First-principles data

We ran r2SCAN on r2SCAN+rVV10 geometries on a surface Ti atom (bonded to 5 O, and to O of the adsorbate; 2.7 Å below the adsorbate-free surface's top heavy atom; one of 2 alike) beside intact adsorbed RuO4 on chlorinated rutile TiO2(110), with 2.6 terminal Cl and 2.6 bridging Cl per nm² (θ = 0.87 nm⁻²) and found that its Bader charge of Ti (ground state) is 2.30 e and its range of the initial-state Ti 2p3/2 shifts over the like atoms (highest less lowest) is 0.14 eV.